Simulation summary

r2SCAN meta-GGA run on NbSbP₂O₁₀ (P4mm), ε_biax = -0.8% in the (001) plane finished: total energy per atom referenced to zero strain = 1.905 meV/atom, average in-plane stress (σxx + σyy)/2 (tensile > 0) = -3.295 GPa
HSE06 hybrid DFT run on Pb₂Sn₂SeTe₃ (R3m), ε_biax = +0.5% in the (0001) plane finished: total energy per atom referenced to zero strain = 0.447 meV/atom, average in-plane stress (σxx + σyy)/2 (tensile > 0) = 0.277 GPa
EAM (force field) run on TiAgCu₄ (F-43m), shear strain of +3% between the [001] and [110] directions finished: total energy per atom referenced to zero strain = 2.284 meV/atom, shearing stress = 1.759 GPa
r2SCAN meta-GGA run on M'-LuTaO4 (P2/c), +2.4% biaxial strain in the (100) plane, other dimensions held finished: total energy per atom referenced to zero strain = 11.32 meV/atom, average in-plane stress (σxx + σyy)/2 (tensile > 0) = 5.557 GPa
HSE06 hybrid DFT run on Si₄GeC₃ (P-43m), ε_biax = +1.6% in the (001) plane finished: total energy per atom referenced to zero strain = 6.540 meV/atom, average in-plane stress (σxx + σyy)/2 (tensile > 0) = 5.114 GPa
GAM run on CdGeAsSb (Cc), ε_biax = +2% in the (100) plane finished: total energy per atom referenced to zero strain = 5.799 meV/atom, average in-plane stress (σxx + σyy)/2 (tensile > 0) = 1.573 GPa
B3PW91 run on zinc-blende HgTe, -1.5% axial strain in the [110] direction (remark: doubtful: the reference from which the result counts may be unsound) finished: total energy per atom referenced to zero strain = -0.091 meV/atom
MACE-MPA-0 (machine-learned potential) run on Cu4ZrS4 (I-42m), +1.6% biaxial strain in the (110) plane, other dimensions held finished: total energy per atom referenced to zero strain = 4.550 meV/atom, average in-plane stress (σxx + σyy)/2 (tensile > 0) = 2.319 GPa
r2SCAN meta-GGA run on InGa₂P₃ (I-4m2), biaxially strained by +3% in the (001) plane, cell otherwise fixed finished: total energy per atom referenced to zero strain = 20.55 meV/atom, average in-plane stress (σxx + σyy)/2 (tensile > 0) = 4.779 GPa
r2SCAN meta-GGA run on SrMg₂H₆ (P-31m), ε_biax = -1.5% in the (11-20) plane finished: total energy per atom referenced to zero strain = 1.275 meV/atom, average in-plane stress (σxx + σyy)/2 (tensile > 0) = -1.066 GPa
HISS run on InGa₂AsSb₂ (P3m1), ε_biax = -1.5% in the (10-10) plane finished: total energy per atom referenced to zero strain = 4.821 meV/atom, average in-plane stress (σxx + σyy)/2 (tensile > 0) = -1.868 GPa
revTPSS run on MgSe (R3m), +3% axial strain in the [1-100] direction finished: total energy per atom referenced to zero strain = 3.264 meV/atom, uniaxial stress σ (positive in tension) = 1.350 GPa
mBEEF run on GeSiC₂ (R3m), shear strain of +1.2% between the [1-100] and [0001] directions finished: total energy per atom referenced to zero strain = -0.281 meV/atom, shearing stress = 1.029 GPa
SCAN run on zinc-blende HgSe (F-43m), +2% biaxial strain in the (110) plane, other dimensions held finished: total energy per atom referenced to zero strain = 7.853 meV/atom, average in-plane stress (σxx + σyy)/2 (tensile > 0) = 2.140 GPa
MACE-MPA-0 (machine-learned potential) run on Co₂Zn₂Ge (P-3m1), -2.4% axial strain in the [11-20] direction finished: total energy per atom referenced to zero strain = 3.343 meV/atom, uniaxial stress σ (positive in tension) = -3.129 GPa
HISS run on PbCdSn₂Se₄ (P2/m), -0.75% axial strain in the [100] direction finished: total energy per atom referenced to zero strain = 0.276 meV/atom, uniaxial stress σ (positive in tension) = -0.439 GPa
PET-MAD-S 1.6 (machine-learned potential) run on MoW3O12 (Pm), +1.6% biaxial strain in the (001) plane, other dimensions held finished: total energy per atom referenced to zero strain = 7.229 meV/atom, average in-plane stress (σxx + σyy)/2 (tensile > 0) = 4.982 GPa
r2SCAN meta-GGA run on SnGe₃Si₆ (R3m), ε_biax = -1.2% in the (0001) plane finished: total energy per atom referenced to zero strain = 3.970 meV/atom, average in-plane stress (σxx + σyy)/2 (tensile > 0) = -2.433 GPa
GFN1-xTB (tight binding) run on In₂Ga₂As₃Sb (P3m1), ε_biax = -0.5% in the (0001) plane finished: total energy per atom referenced to zero strain = 0.372 meV/atom, average in-plane stress (σxx + σyy)/2 (tensile > 0) = -0.463 GPa
HSE06 hybrid DFT run on Lu₂InSn₃O₆ (C2/m), ε_biax = -3% in the (010) plane (remark: doubtful) finished: total energy per atom referenced to zero strain = 21.96 meV/atom
DFT (PBEsol) run on Ag₃PS₄ (Pmn2₁), ε_biax = +1% in the (001) plane finished: total energy per atom referenced to zero strain = 1.047 meV/atom, average in-plane stress (σxx + σyy)/2 (tensile > 0) = 0.824 GPa
r2SCAN meta-GGA run on Ba₂AuO₂Cl (R-3m), ε_biax = -1% in the (11-20) plane finished: total energy per atom referenced to zero strain = 1.026 meV/atom, average in-plane stress (σxx + σyy)/2 (tensile > 0) = -0.635 GPa
HISS run on CuAl (Pm-3m), ε_biax = +1.6% in the (001) plane (remark: doubtful) finished: total energy per atom referenced to zero strain = 1.317 meV/atom
PET-MAD-S 1.6 (machine-learned potential) run on Al₄PAs₂Sb (R3m), +3% axial strain in the [0001] direction finished: total energy per atom referenced to zero strain = 7.747 meV/atom, uniaxial stress σ (positive in tension) = 3.511 GPa